First-principles data

DFT-r2SCAN run on Na7Ta(SO4)6 (R-3) finished: EFG tensor eigenvalue V_zz for Ta = -3.57 ×10²¹ V/m², electric field gradient asymmetry η at the tantalum nucleus = 0.00, modulus of the tantalum nuclear quadrupole coupling e²Qq/h = 273 MHz, highest nuclear quadrupole resonance frequency of tantalum = 58.6 MHz, EFG tensor eigenvalue V_zz for S = 6.06 ×10²¹ V/m², electric field gradient asymmetry η at the sulfur nucleus = 0.13
DFT-r2SCAN run on ZrCuZn (P-6m2) finished: EFG tensor eigenvalue V_zz for Zr = 3.01 ×10²¹ V/m², electric field gradient asymmetry η at the zirconium nucleus = 0.00, modulus of the zirconium nuclear quadrupole coupling e²Qq/h = 12.8 MHz, highest nuclear quadrupole resonance frequency of zirconium = 3.84 MHz, EFG tensor eigenvalue V_zz for Cu = 3.88 ×10²¹ V/m², electric field gradient asymmetry η at the copper nucleus = 0.00
DFT-r2SCAN run on Sc6GeTe5 (C2/m) finished: EFG tensor eigenvalue V_zz for Ge = 0.38 ×10²¹ V/m², electric field gradient asymmetry η at the germanium nucleus = 0.79, modulus of the germanium nuclear quadrupole coupling e²Qq/h = 1.80 MHz, highest nuclear quadrupole resonance frequency of germanium = 0.284 MHz
DFT-r2SCAN run on GdCrOS2 (C2/m) finished: EFG tensor eigenvalue V_zz for Gd = 18.7 ×10²¹ V/m², electric field gradient asymmetry η at the gadolinium nucleus = 0.25, modulus of the gadolinium nuclear quadrupole coupling e²Qq/h = 575 MHz, highest nuclear quadrupole resonance frequency of gadolinium = 290 MHz, EFG tensor eigenvalue V_zz for O = 3.55 ×10²¹ V/m², electric field gradient asymmetry η at the oxygen nucleus = 0.12
DFT-r2SCAN run on Nb2Ni2Au (P4/mbm) finished: EFG tensor eigenvalue V_zz for Nb = -5.14 ×10²¹ V/m², electric field gradient asymmetry η at the niobium nucleus = 0.52, modulus of the niobium nuclear quadrupole coupling e²Qq/h = 39.8 MHz, highest nuclear quadrupole resonance frequency of niobium = 6.48 MHz, EFG tensor eigenvalue V_zz for Ni = 2.82 ×10²¹ V/m², electric field gradient asymmetry η at the nickel nucleus = 0.13
DFT-r2SCAN run on RbK2ZnH5 (I4/mcm) finished: EFG tensor eigenvalue V_zz for Rb = -3.43 ×10²¹ V/m², electric field gradient asymmetry η at the rubidium nucleus = 0.00, modulus of the rubidium nuclear quadrupole coupling e²Qq/h = 11.1 MHz, highest nuclear quadrupole resonance frequency of rubidium = 5.53 MHz, EFG tensor eigenvalue V_zz for K = -1.53 ×10²¹ V/m², electric field gradient asymmetry η at the potassium nucleus = 0.18
DFT-r2SCAN run on Na3La2(BO3)3 (Amm2) finished: EFG tensor eigenvalue V_zz for La = 11.1 ×10²¹ V/m², electric field gradient asymmetry η at the lanthanum nucleus = 0.58, modulus of the lanthanum nuclear quadrupole coupling e²Qq/h = 55.1 MHz, highest nuclear quadrupole resonance frequency of lanthanum = 11.4 MHz
r²SCAN+rVV10 run on Li2TlSbCl6 (R-3) finished: EFG tensor eigenvalue V_zz for Li = 0.00 ×10²¹ V/m², EFG tensor eigenvalue V_zz for Tl = -9.46 ×10²¹ V/m², electric field gradient asymmetry η at the thallium nucleus = 0.00, EFG tensor eigenvalue V_zz for Sb = 1.56 ×10²¹ V/m², electric field gradient asymmetry η at the antimony nucleus = 0.00, modulus of the antimony nuclear quadrupole coupling e²Qq/h = 20.4 MHz
r²SCAN+rVV10 run on Ag2RuBr4F2 (C2/m) finished: EFG tensor eigenvalue V_zz for Ag = 3.08 ×10²¹ V/m², electric field gradient asymmetry η at the silver nucleus = 0.95, EFG tensor eigenvalue V_zz for Ru = 8.39 ×10²¹ V/m², electric field gradient asymmetry η at the ruthenium nucleus = 0.03, modulus of the ruthenium nuclear quadrupole coupling e²Qq/h = 93.4 MHz, highest nuclear quadrupole resonance frequency of ruthenium = 28.0 MHz
DFT-r2SCAN run on RbZn4As2P (P4/mmm) finished: EFG tensor eigenvalue V_zz for P = -0.73 ×10²¹ V/m², electric field gradient asymmetry η at the phosphorus nucleus = 0.00
DFT-r2SCAN run on NiIr3 (I4/mmm) finished: EFG tensor eigenvalue V_zz for Ni = -0.64 ×10²¹ V/m², electric field gradient asymmetry η at the nickel nucleus = 0.00, modulus of the nickel nuclear quadrupole coupling e²Qq/h = 2.49 MHz, highest nuclear quadrupole resonance frequency of nickel = 1.25 MHz
DFT-r2SCAN run on Zr5Sn2Ge2 (Cmce) finished: EFG tensor eigenvalue V_zz for Sn = 14.9 ×10²¹ V/m², electric field gradient asymmetry η at the tin nucleus = 0.43, EFG tensor eigenvalue V_zz for Ge = 7.44 ×10²¹ V/m², electric field gradient asymmetry η at the germanium nucleus = 0.11, modulus of the germanium nuclear quadrupole coupling e²Qq/h = 35.2 MHz, highest nuclear quadrupole resonance frequency of germanium = 5.87 MHz